| formula | system | method | remark | backward barrier [eV] | reaction energy, ΔE [eV] |
|---|---|---|---|---|---|
| Ge dangling bond with mixed back-bonding (two Si, one Ge) near SiO₂-covered relaxed Si₀.₇₅Ge₀.₂₅(001) | 0.9 Å into the Si0.75Ge0.25 from interface 1, total charge 0, reaction: Ge• + HF → Ge-F + H | HISS | one path at one site in one model; the released atom ends up bonded, not free; the products have a lower arrangement; not checked against measurements | 0.98 | 0.58 |